When benzotriazole adsorbed on amorphous SiO2 with 4.1 Si-CH3 per nm² (coverage 0.69 per nm², intact) is calculated with HSE06-D3//r2SCAN+rVV10 (remark: not checked against measurements; one small patch, and a learned potential made the glass), the electronic adsorption energy ΔE_ads, exothermic negative is -0.94 eV.